{"compound": "KIF₆", "space_group": "R3̄", "method": "r²SCAN shifted to the HSE06 gap+SOC", "E_onset (direct absorption, α = 1/μm) [eV]": 4.76, "calculated excess of the optical onset over the energy gap [eV]": 0.02, "E_onset (direct absorption, α = 10/μm) [eV]": 4.76, "direct-transition absorption coefficient α(589 nm) [per μm]": 0.00, "photovoltaic efficiency limit of a 0.5 μm film from direct optical transitions [%]": 0.0}
{"compound": "RbK2GdNb2O8", "space_group": "P-3m1", "method": "r²SCAN shifted to the HSE06 gap", "E_onset (direct absorption, α = 1/μm) [eV]": 5.96, "calculated excess of the optical onset over the energy gap [eV]": 0.10, "E_onset (direct absorption, α = 10/μm) [eV]": 6.32, "direct-transition absorption coefficient α(589 nm) [per μm]": 0.00, "photovoltaic efficiency limit of a 0.5 μm film from direct optical transitions [%]": 0.0}
{"compound": "KBa₂ReO₆", "space_group": "P2₁/c", "method": "r²SCAN shifted to the HSE06 gap", "E_onset (direct absorption, α = 1/μm) [eV]": 3.83, "calculated excess of the optical onset over the energy gap [eV]": 0.32, "E_onset (direct absorption, α = 10/μm) [eV]": 4.11, "direct-transition absorption coefficient α(589 nm) [per μm]": 0.00, "photovoltaic efficiency limit of a 0.5 μm film from direct optical transitions [%]": 0.3}
{"compound": "K3CuZn2F9", "space_group": "C2/m", "method": "r²SCAN shifted to the HSE06 gap", "E_onset (direct absorption, α = 1/μm) [eV]": 4.79, "calculated excess of the optical onset over the energy gap [eV]": 0.78, "E_onset (direct absorption, α = 10/μm) [eV]": 5.63, "direct-transition absorption coefficient α(589 nm) [per μm]": 0.00, "photovoltaic efficiency limit of a 0.5 μm film from direct optical transitions [%]": 0.0}
{"compound": "CoMnV₄O₁₂", "space_group": "P1", "method": "r²SCAN+U shifted to the HSE06 gap", "E_onset (direct absorption, α = 1/μm) [eV]": 2.80, "calculated excess of the optical onset over the energy gap [eV]": 0.04, "E_onset (direct absorption, α = 10/μm) [eV]": 3.04, "direct-transition absorption coefficient α(589 nm) [per μm]": 0.00, "photovoltaic efficiency limit of a 0.5 μm film from direct optical transitions [%]": 6.8}
{"compound": "CsNi(CN)2Br", "space_group": "I4/mmm", "method": "r²SCAN shifted to the HSE06 gap", "E_onset (direct absorption, α = 1/μm) [eV]": 3.86, "calculated excess of the optical onset over the energy gap [eV]": 0.23, "E_onset (direct absorption, α = 10/μm) [eV]": 3.86, "direct-transition absorption coefficient α(589 nm) [per μm]": 0.00, "photovoltaic efficiency limit of a 0.5 μm film from direct optical transitions [%]": 0.1}
{"compound": "C12H11Cl2N5O2", "space_group": "P-1", "method": "r²SCAN+rVV10 shifted to the HSE06 gap", "E_onset (direct absorption, α = 1/μm) [eV]": 3.96, "calculated excess of the optical onset over the energy gap [eV]": 0.13, "E_onset (direct absorption, α = 10/μm) [eV]": 3.96, "direct-transition absorption coefficient α(589 nm) [per μm]": 0.00, "photovoltaic efficiency limit of a 0.5 μm film from direct optical transitions [%]": 0.0}
{"compound": "rhombohedral YOCl", "method": "r²SCAN+rVV10 shifted to the HSE06 gap", "E_onset (direct absorption, α = 1/μm) [eV]": 6.63, "calculated excess of the optical onset over the energy gap [eV]": 0.84, "E_onset (direct absorption, α = 10/μm) [eV]": 6.91, "direct-transition absorption coefficient α(589 nm) [per μm]": 0.00, "photovoltaic efficiency limit of a 0.5 μm film from direct optical transitions [%]": 0.0}